1. tetragonal Ti$_3$Ru$_2$ (101) surface (space group No. 123), thickness t = 6.0 Å: HSEsol (remark: doubtful: it includes the strain energy of another functional's geometry) E$_{surf}$ 3.1 J/m²
2. triclinic ordered Hg$_{0.5}$Zn$_{0.5}$C$_2$N$_2$S$_2$ (space group No. 1), neutral nitrogen vacancy (V$_\text{N}$), 28-atom supercell: r2SCAN meta-GGA net magnetic moment of the simulation cell (spin only) 1 μ_B, maximum spin magnetic moment on a single atom 0.287 μ_B
3. V2CdCl6 (space group C2/m), Nb substituting for V, 1 in 6: DD-r2SCANH (remark: not the ground state) maximum spin magnetic moment on a single atom 2.693 μ_B
4. monoclinic Ta$_2$W$_2$C$_3$Si (space group No. 12): r2SCAN meta-GGA N(E) within ~0.2 eV of E$_F$ 0.375 states/eV per atom
5. Sc3Rh2In3 (space group P-62m): PBEsol+DMFT largest local d moment surviving at long times in the paramagnet 0.041 μ_B, largest instantaneous d-shell moment m$_{inst}$ 1.168 μ_B, quasiparticle mass enhancement 1/Z 1.028
6. trigonal InGa$_5$Sb$_6$ (space group No. 156), neutral antimony vacancy (V$_\text{Sb}$) (site 1 of 6), 36-atom supercell: DFT-LDA computed energy of the lowest unoccupied state relative to the highest occupied state 0.000 eV
7. W3Se5S (space group Cm): TASK (remark: doubtful) CBM effective mass 0.75 m₀
8. tetragonal Pt$_2$AuGa$_2$ (space group No. 127): DFT-LDA N(E) within ~0.2 eV of E$_F$ 0.257 states/eV per atom
9. alpha-TeVO$_4$ (space group No. 14): HSE06 hybrid DFT magnetic moment per atom 0.2 μB per atom
10. hexagonal gallium telluride, palladium-for-gallium substitution (Pd$_\text{Ga}$), 1 in every 16 substituted: HSE06+D3(BJ) N(E) within ~0.4 eV of E$_F$ 0.091 states/eV per atom
11. BaFe2P4Rh2Sr (space group C222): r2SCAN meta-GGA N(E) within ~0.4 eV of E$_F$ 0.396 states/eV per atom, Hill shear modulus 55.97 GPa, Hill-averaged Young's modulus 141.2 GPa, BaFeRhP$_2$–SrFeRhP$_2$ mixing energy (I-4m2 endmembers as reference) 7.769 meV/atom, Poisson's ratio ν$_H$ in the Hill approximation 0.262, isotropic aggregate V$_P$ 5.351 km s⁻¹
12. LaIr2Ga2 (space group I4/mmm), Sn substituting for Ga, 1 in 10: SG4 (remark: doubtful: it includes the strain energy of another functional's geometry) substitution energy E$_{sub}$ 0.5 eV
13. NaCuF3 (space group Pnma), (001) surface, 5.4 Å film: DFT (PBEsol) (remark: doubtful: two programs disagree under PBEsol) magnetic moment per atom 0.2 μB per atom
14. trigonal Sc$_3$Pt$_2$Sn$_3$ (space group No. 157), neutral scandium-on-tin antisite (Sc$_\text{Sn}$), 24-atom supercell: BEEF-vdW N(E) within ~0.4 eV of E$_F$ 0.538 states/eV per atom
15. AuSbTe (space group C2/c), (110) surface, 4.2 Å film: HSE06 hybrid DFT nearest-neighbor distance averaged over all atoms 2.695 angstrom, film thickness measured between the outermost atomic centers 3.094 angstrom, minimum atomic pair distance r$_{min}$ 2.676 angstrom
16. URhAl (space group P-62m), Ni substituting for Rh (next to 6 Al and 3 U), 1 in 9: DFT (PBEsol) substitution energy E$_{sub}$ 0.8 eV